Compound, Space group, Case, Theory, Mean a-axis lattice parameter in terms of the host cell [Å], Average lattice parameter c referred to the host unit cell [Å]
Ru, P63/mmc, "ordered alloy with V on 1 of 16 Ru sites, neutral Ru15V cell of symmetry P-6m2", RPBE, 2.732, 4.315